Calculated properties

* a 2-atom Mo cluster on 4H-SiC(0001), with one H on each top Si atom, lowest form found, including any reaction with the surface: r2SCAN+rVV10 (remark: this method missed its lab check; it reacts with the surface, and a lower structure may well be missing) energy per atom to break the cluster up completely into isolated adatoms on the surface 1.35 eV, formation energy per metal atom (reference: bulk metal) 3.34 eV, Eb/n relative to isolated gas-phase atoms (positive = bound) 2.64 eV
* 3-atom Ti cluster on H-covered Si(100)-(2×1), each dimer atom bearing one H, putative global minimum, including any reaction with the surface: PBEsol (remark: the same calculation in r2SCAN+rVV10 missed its lab check; an atom lies within the surface; it reacts with the surface, and a lower structure may well be missing) energy per atom to break the cluster up completely into isolated adatoms on the surface 1.27 eV, formation energy per metal atom (reference: bulk metal) 0.45 eV, Eb/n relative to isolated gas-phase atoms (positive = bound) 5.37 eV
* 5-atom Cu cluster on hydroxylated α-Al2O3(0001), with 15.3 bridging OH per nm², best structure from the search, no reaction with the substrate: r2SCAN+rVV10 (remark: this method missed its lab check) energy per atom to break the cluster up completely into isolated adatoms on the surface 1.24 eV, energy to remove one atom from the cluster as an isolated adatom 1.62 eV, formation energy per metal atom (reference: bulk metal) 1.79 eV, Eb/n relative to isolated gas-phase atoms (positive = bound) 2.35 eV, dissociation energy into adsorbed 3-atom and 2-atom clusters 1.83 eV
* AlN(10-10)-supported Rh_5 cluster (bare support), best structure from the search, no reaction with the substrate: PBEsol (remark: the same calculation in r2SCAN+rVV10 missed its lab check; a larger cell may hold a lower, longer shape) energy per atom to break the cluster up completely into isolated adatoms on the surface 0.94 eV, energy to remove one atom from the cluster as an isolated adatom 1.54 eV, formation energy per metal atom (reference: bulk metal) 1.65 eV, Eb/n relative to isolated gas-phase atoms (positive = bound) 5.02 eV, dissociation energy into adsorbed 3-atom and 2-atom clusters 1.36 eV
* cluster of 3 Ti atoms on Cu(100), best structure from the search, no reaction with the substrate: r2SCAN+rVV10 (remark: this method missed its lab check) energy per atom to break the cluster up completely into isolated adatoms on the surface 0.55 eV, energy to remove one atom from the cluster as an isolated adatom 1.01 eV, formation energy per metal atom (reference: bulk metal) 0.88 eV, Eb/n relative to isolated gas-phase atoms (positive = bound) 4.00 eV
* GaN(10-10)-supported Cu_4 cluster (bare support), best structure from the search, no reaction with the substrate: HSE06+D3(BJ)//r2SCAN+rVV10 (remark: the same calculation in r2SCAN+rVV10 missed its lab check; the flat form isn't level) energy per atom to break the cluster up completely into isolated adatoms on the surface 0.58 eV, Eb/n relative to isolated gas-phase atoms (positive = bound) 2.73 eV, dissociation energy into adsorbed 2-atom and 2-atom clusters 0.67 eV
* Al_5 cluster on an h-BN monolayer, best structure from the search, no reaction with the substrate: rev-vdW-DF2 (remark: the same calculation in r2SCAN+rVV10 missed its lab check) energy per atom to break the cluster up completely into isolated adatoms on the surface 1.50 eV, energy to remove one atom from the cluster as an isolated adatom 2.35 eV, formation energy per metal atom (reference: bulk metal) 1.52 eV, Eb/n relative to isolated gas-phase atoms (positive = bound) 1.82 eV, dissociation energy into adsorbed 3-atom and 2-atom clusters 2.85 eV
* 1T-PtSe2-monolayer-supported Cu2 cluster, best structure from the search, no reaction with the substrate: r2SCAN+rVV10 (remark: this method missed its lab check) energy per atom to break the cluster up completely into isolated adatoms on the surface 0.11 eV, energy to remove one atom from the cluster as an isolated adatom 0.22 eV, formation energy per metal atom (reference: bulk metal) 1.89 eV, Eb/n relative to isolated gas-phase atoms (positive = bound) 2.24 eV
* TiN(100)-supported Sn_6 cluster (bare support), best structure from the search, no reaction with the substrate: RPBE (remark: the same calculation in r2SCAN+rVV10 missed its lab check; a larger cell may hold a lower, longer shape) energy per atom to break the cluster up completely into isolated adatoms on the surface 0.42 eV, Eb/n relative to isolated gas-phase atoms (positive = bound) 2.52 eV, dissociation energy into adsorbed 4-atom and 2-atom clusters 0.74 eV, dissociation energy into adsorbed 3-atom and 3-atom clusters 0.48 eV
* a 3-atom Ti cluster on θ-TaN(0001), with a full layer of NH in the places of the next N, lowest form found, including any reaction with the surface: r2SCAN+rVV10 (remark: this method missed its lab check; it reacts with the surface, and a lower structure may well be missing; the program warned about an electronic state; the slab's magnetism may be an artefact; an idealized termination) energy per atom to break the cluster up completely into isolated adatoms on the surface 0.25 eV, formation energy per metal atom (reference: bulk metal) -1.94 eV, Eb/n relative to isolated gas-phase atoms (positive = bound) 6.81 eV
* NiAl(110)-supported Mo_3 cluster (bare support), best structure from the search, no reaction with the substrate: r2SCAN+rVV10 (remark: this method missed its lab check; rests on an intact structure that is metastable against reacting with the surface) energy per atom to break the cluster up completely into isolated adatoms on the surface 1.18 eV, energy to remove one atom from the cluster as an isolated adatom 1.76 eV, formation energy per metal atom (reference: bulk metal) 1.98 eV, Eb/n relative to isolated gas-phase atoms (positive = bound) 4.01 eV
* In_5/m-HfO2(-111) (clean surface), best structure from the search, no reaction with the substrate: rev-vdW-DF2 (remark: the same calculation in r2SCAN+rVV10 missed its lab check; a larger cell may hold a lower, longer shape; the flat form isn't level) energy per atom to break the cluster up completely into isolated adatoms on the surface 0.56 eV, energy to remove one atom from the cluster as an isolated adatom 0.77 eV, Eb/n relative to isolated gas-phase atoms (positive = bound) 1.88 eV, dissociation energy into adsorbed 3-atom and 2-atom clusters 1.06 eV